First-principles data

Task: estimate the HISS result for a Si vacancy near the interface of SiO2 on the polar faces of 4H-SiC (model 4) (3.8 Å into the 4H-SiC from interface 2, the C face, (000-1), of 4H-SiC against SiO2, at a site bonded to 4 C) (remark: one site in one model; a metastable level in HSE06; the defect moves or rebonds away from this site; the same calculation in HSE06 missed its lab check).
Answer: Et − Ev (+1/-1), 4H-SiC 2.13 eV